Task: estimate the BEEF-vdW result for Ca3AlGa2Si2TaO14 (space group C2).
Answer: mixing energy relative to Ca3Ga3Si2TaO14 and Ca3Al3Si2TaO14 in the P321 structure 0.444 meV/atom